GW (G0W0@HSE06) run on rhombohedral LN (R3c, no. 161), (112̄0) in-plane biaxial strain of +1%, no out-of-plane cell relaxation finished: computed VBM–CBM gap = 5.70 eV; vs expt.: unstrained LiNbO3 (R3c): optical gap 3.8 eV (single crystal, approximate, absorption edge at 330 nm)
optPBE-vdW run on Cd₃Mg₂SeS₄ (Cm, no. 8) finished: heat of formation = -1.04 eV per atom
WC run on BiYNa₂O₄ (P2/m, no. 10), external pressure of 7.5 GPa finished: computed E_g (direct) = 2.470 eV
r2SCAN run on Mg₅STe₄ (I4̄, no. 82) finished: D_calc = 3.534 g/cm³, ⟨d_NN⟩ = 2.635 Å, cell length a = 9.954 Å, unit-cell edge length c = 6.298 Å, avg. NN distance at the Mg site (4 neighbors) = 2.732 Å